DFT results

ZnAl₂O₄ spinel, -3% biaxial strain in the (110) plane; HSE06+BSE; refractive index at 589 nm including excitonic effects 1.820 [experiment: unstrained ZnAl2O4 (gahnite (spinel), Fd-3m): refractive index = 1.805 (at 589 nm, natural mineral)]
Mg₂ZnO₃ (Immm, No. 71), +1.2% shear strain between [010] and [100]; HSE06+BSE; refractive index at 589 nm including excitonic effects 1.962
zincblende MgTe, +2.4% biaxial strain in the (001) plane, other dimensions held; HSE06+BSE; refractive index at 589 nm including excitonic effects 2.833
YGa4AlN6 (P3m1); HSE06+BSE; refractive index at 589 nm including excitonic effects 2.508